r2SCAN run on oxygen vacancy (V_O) close to the interface between amorphous Al2O3 and amorphous InGa3Zn2O8, 1.2 Å into the amorphous Al2O3 from interface 1 (remark: one site in one model; one charge is only metastable; includes a wider rearrangement of the stack; the same calculation in HSE06 missed its lab check) finished: transition level above valence band of amorphous InGa3Zn2O8 (+1/0) = 1.81 eV
HSE06 run on O vacancy with added N near the amorphous HfO2/amorphous InGa3Zn2O8 interface, 6.3 Å into the amorphous InGa3Zn2O8 from interface 1 (remark: one site in one model; this method missed its lab check) finished: transition level above valence band of amorphous InGa3Zn2O8 (+1/0) = 1.63 eV, transition level above valence band of amorphous InGa3Zn2O8 (0/-1) = 1.76 eV